DFT results

Within r²SCAN+rVV10, NH4F (P63mc) is found to have a principal component of the electric field gradient at the nitrogen site of -0.014 ×10²¹ V/m², an electric field gradient asymmetry η at the nitrogen nucleus of 0.00, an absolute value of the nuclear quadrupole coupling constant of nitrogen of 0.0069 MHz, a highest-frequency N NQR line of 0.0052 MHz, a principal component of the electric field gradient at the fluorine site of -0.073 ×10²¹ V/m² and an electric field gradient asymmetry η at the fluorine nucleus of 0.00.
HoNiO3 (Pnma) was studied in r²SCAN+U, where its formation energy from the elements equals -2.6 eV/atom.
Within DFT-r2SCAN, V$_{12}$Ge$_3$Si (#47) is found to have a calculated E$_{gap}$ of 0.0 eV.
the magnesium aluminum hydride MgAlH$_5$ (#20) was studied in DFT-r2SCAN, where its Bader partial charge averaged over Mg sites equals 1.68 e, its Bader partial charge averaged over Al sites equals 2.37 e and its Bader partial charge averaged over H sites equals -0.81 e.